Simulation summary

compound	space group	case	functional	remark	result
wurtzite AlN	P6₃mc, #186	Ti(Al)-Li(Al) pair, charge +1, spin 1, about C1 symmetry, nucleus: Al with 4 N at 1.86 to 1.89 Å, 1.89 Å from the atom with the most spin	HSE06	the ground state is unsure; the sign means little, as η is near 1	quadrupole coupling eQVzz/h of ²⁷Al -3.94 MHz; field-gradient asymmetry η 0.96
α-Al₂O₃	-	Nb(Al), charge 0, spin 1, about C3 symmetry, nucleus: Al with 6 O at 1.84 to 1.97 Å, 2.86 Å from the atom with the most spin, mean of 3 alike	r2SCAN on HSE06 geometries	-	quadrupole coupling eQVzz/h of ²⁷Al -2.05 MHz; net spin on the atom (in its Voronoi cell) 0.004 electrons